Simulation summary

Crystal & Space group & Method & Result \\
\hline
D019 Ti$_3$Ga & - & r2SCAN meta-GGA & absorption of a small sphere in water (400 to 700 nm) 14 μm²/μm³; absorption of a small sphere in water (700 to 1350 nm) 5.0 μm²/μm³ \\
orthorhombic KCdPuTe$_3$ & No. 63 & r2SCAN+rVV10 & mean Bader basin volume (K) 22.9 Å³; mean Bader basin volume (Cd) 22.3 Å³; mean Bader basin volume (Pu) 23.2 Å³; mean Bader basin volume (Te) 46.6 Å³ \\
tetragonal ZnIn$_3$ & No. 123 & r2SCAN meta-GGA & mean Bader charge (Zn) -0.09 e; mean Bader charge (In) 0.03 e \\
monoclinic ZrPd$_2$Au$_6$ & No. 12 & r2SCAN meta-GGA & elastic constant (C44) 58.0 GPa; elastic constant (C55) 44.1 GPa; elastic constant (C66) 45.9 GPa; elastic constant (C15) 0.4 GPa; elastic constant (C25) 1.8 GPa; elastic constant (C35) 3.9 GPa \\